crystal  case  theory  remark  activation barrier (from the adsorbed state) [eV]  transition-state energy (relative to the separated reactants) [eV]  overall barrier (largest rise from any state to a later one, desorption included) [eV]
α-cristobalite SiO2(101) with 4.9 single silanols per nm²  etch step (*O)HfF3 + HCl(g) → *OH + HfClF3(g) (HCl breaking the last Hf-O back bond; once the site has reacted with 2 HF; Hf in place of the reacting Si atom; the site also has a dative bond to *OH), 1.63 nm² cell  HSE06-D3(BJ)//r²SCAN+rVV10  r2SCAN+rVV10 missed its lab check on barriers; a higher saddle may lie on the way; the products lie above the transition state; the reference surface relaxed to a lower form; the saddle covers only a later part of the step  0.61  0.35  1.45